Crystal & Space group & Case & Functional & Result \\
\hline
RbScGeBr2Cl4 & C2 & - & DFT-PBEsol & volume 32.1 Å³ per atom \\
tetragonal YAlOSe$_{2}$ & P4/nmm & - & DFT-HSE06 & formation energy -2.07 eV per atom \\
monoclinic Ag$_{2}$VPO$_{6}$ & C2/m & (010)-plane biaxial strain: +2% & v2-sregTM & calculated band gap 1.96 eV \\
tetragonal Cu$_{5}$NiCo$_{2}$ & I4/mmm & - & DFT-PBEsol & formation energy 0.17 eV per atom \\
hexagonal Pd$_{2}$AsTe & P$\bar{6}$m2 & - & DFT-HSE06 & density of states within about 0.2 eV of the Fermi level 0.456 states/eV per atom; mean Fermi velocity 6.705 10⁵ m/s \\
cubic RuPdZnGa & F$\bar{4}$3m & - & MACE-MPA-0 (machine-learned potential) & longitudinal speed of sound in a polycrystal 5.000 km/s; transverse speed of sound in a polycrystal 2.554 km/s; elastic Debye temperature 352.8 K \\
tetragonal beryllium selenide & P4$_{2}$/mnm & under uniaxial strain of +2% in the [001] direction, other dimensions fixed & DFT-PBEsol & lowest optical phonon at the zone centre (negative if imaginary) 39.68 cm⁻¹ \\
Nb3Ta2Mo & Amm2 & - & DFT-r2SCAN & phonon-limited resistivity at 300 K 19.4 μΩ cm \\